## bixbyite In2O3 in Ia-3, Na on In's site, on the In site with 6 O neighbours at a mean 2.18 Å, net spin 1 μB at charge -1 and 0 μB at charge -2
HISS results
remark: one charge is never the lowest (negative U); the host also self-traps holes; from an extrapolated curve; such barriers missed their lab check, and real ones can be far lower
hole capture barrier Eb (classical, CCD, initial charge state q = -2): 0.08 eV